reaction PtF6(g) + SiH3N(CH3)2(g) → Pt(N(CH3)2)F5(g) + SiH3F(g) (ligand exchange); transition-state theory with Eckart tunneling on PW6B95-D3(BJ)//ωB97X-D3(BJ) (remark: not checked against measurements; in ωB97M-V at 300 °C it's limited by collisions, so only an upper bound; one step's saddle wasn't found in DFT; needs a change of spin, so may be far slower; overstated, as the saddle lies below the reactants; a path in another spin may be far faster; strong spin-orbit coupling is left out); log10(k∞/cm³ molecule⁻¹ s⁻¹) at 100 °C on the triplet surface: -9.5; log10(k∞/cm³ molecule⁻¹ s⁻¹) at 200 °C on the triplet surface: -9.5; log10(k∞/cm³ molecule⁻¹ s⁻¹) at 300 °C on the triplet surface: -9.5; log10(k∞/cm³ molecule⁻¹ s⁻¹) at 400 °C on the triplet surface: -9.4
exchange reaction RhF6(g) + Ga(CH3)3(g) → Rh(CH3)F5(g) + Ga(CH3)2F(g); transition-state theory with Eckart tunneling on PBE0-D3(BJ)//ωB97X-D3(BJ) (remark: not checked against measurements; in ωB97M-V at 300 °C it's limited by collisions, so only an upper bound; one step's saddle wasn't found in DFT; overstated, as the saddle lies below the reactants; the pair may be trapped as a complex); log10 of the high-pressure-limit rate constant (cm³ molecule⁻¹ s⁻¹) at 100 °C: -9.6; log10 of the high-pressure-limit rate constant (cm³ molecule⁻¹ s⁻¹) at 200 °C: -9.5; log10 of the high-pressure-limit rate constant (cm³ molecule⁻¹ s⁻¹) at 300 °C: -9.5; log10 of the high-pressure-limit rate constant (cm³ molecule⁻¹ s⁻¹) at 400 °C: -9.5
the gas-phase protolysis AlF3 + CH3C(O)OH → Al(CH3C(O)O)F2 + HF; transition-state theory with Eckart tunneling on ωB97M-V//ωB97X-D3(BJ) (remark: this method missed its lab check on rates; in ωB97M-V at 300 °C it's limited by collisions, so only an upper bound; overstated, as the saddle lies below the reactants; the pair may be trapped as a complex); log10 of the high-pressure-limit rate constant (cm³ molecule⁻¹ s⁻¹) at 100 °C: -9.4; log10 of the high-pressure-limit rate constant (cm³ molecule⁻¹ s⁻¹) at 200 °C: -9.4; log10 of the high-pressure-limit rate constant (cm³ molecule⁻¹ s⁻¹) at 300 °C: -9.6; log10 of the high-pressure-limit rate constant (cm³ molecule⁻¹ s⁻¹) at 400 °C: -10.0
reaction Si(CH3)2(N(CH3)2)(OCH3)(g) + CH3OH(g) → Si(CH3)(N(CH3)2)(OCH3)2(g) + CH4(g); transition-state theory with Eckart tunneling on ωB97M-V//ωB97X-D3(BJ) (remark: this method missed its lab check on rates); log10 of the high-pressure-limit rate constant (cm³ molecule⁻¹ s⁻¹) at 100 °C: -39.0; log10 of the high-pressure-limit rate constant (cm³ molecule⁻¹ s⁻¹) at 200 °C: -34.1; log10 of the high-pressure-limit rate constant (cm³ molecule⁻¹ s⁻¹) at 300 °C: -30.9; log10 of the high-pressure-limit rate constant (cm³ molecule⁻¹ s⁻¹) at 400 °C: -28.6
reaction of Ir(OH)2F4 with H2O to form Ir(OH)3F3 and HF in the gas phase; transition-state theory with Eckart tunneling on PW6B95-D3(BJ)//ωB97X-D3(BJ) (remark: the same calculation in ωB97M-V missed its lab check on rates; strong spin-orbit coupling is left out); log10 of the high-pressure-limit rate constant (cm³ molecule⁻¹ s⁻¹) at 100 °C: -33.4; log10 of the high-pressure-limit rate constant (cm³ molecule⁻¹ s⁻¹) at 200 °C: -29.0; log10 of the high-pressure-limit rate constant (cm³ molecule⁻¹ s⁻¹) at 300 °C: -26.1; log10 of the high-pressure-limit rate constant (cm³ molecule⁻¹ s⁻¹) at 400 °C: -24.0
insertion reaction SiH3N(CH3)2 + SiHCl → CH3N(CH3)SiH2SiH2Cl in the gas phase; transition-state theory with Eckart tunneling on CCSD(T)//ωB97X-D3(BJ) (remark: the same calculation in ωB97M-V missed its lab check on rates; overstated, as the saddle lies below the reactants; may be far slower at low pressure); log10 of the high-pressure-limit rate constant (cm³ molecule⁻¹ s⁻¹) at 100 °C: -12.2; log10 of the high-pressure-limit rate constant (cm³ molecule⁻¹ s⁻¹) at 200 °C: -12.8; log10 of the high-pressure-limit rate constant (cm³ molecule⁻¹ s⁻¹) at 300 °C: -13.1; log10 of the high-pressure-limit rate constant (cm³ molecule⁻¹ s⁻¹) at 400 °C: -13.4
the gas-phase abstraction Co(EtCp)2 + OH → Co(cyclo[C(CHCH3)CHCHCHCH])(EtCp) + H2O; transition-state theory with Eckart tunneling on PW6B95-D3(BJ)//ωB97X-D3(BJ) (remark: not checked against measurements; overstated, as the saddle lies below the reactants); log10 of the high-pressure-limit rate constant (cm³ molecule⁻¹ s⁻¹) at 100 °C: -9.4; log10 of the high-pressure-limit rate constant (cm³ molecule⁻¹ s⁻¹) at 200 °C: -9.7; log10 of the high-pressure-limit rate constant (cm³ molecule⁻¹ s⁻¹) at 300 °C: -10.2; log10 of the high-pressure-limit rate constant (cm³ molecule⁻¹ s⁻¹) at 400 °C: -10.5
the gas-phase addition WOCl4 + HF → W(OH)Cl4F; transition-state theory with Eckart tunneling on ωB97M-V//ωB97X-D3(BJ) (remark: not checked against measurements; may be far slower at low pressure); log10 of the high-pressure-limit rate constant (cm³ molecule⁻¹ s⁻¹) at 100 °C: -24.4; log10 of the high-pressure-limit rate constant (cm³ molecule⁻¹ s⁻¹) at 200 °C: -22.1; log10 of the high-pressure-limit rate constant (cm³ molecule⁻¹ s⁻¹) at 300 °C: -20.5; log10 of the high-pressure-limit rate constant (cm³ molecule⁻¹ s⁻¹) at 400 °C: -19.4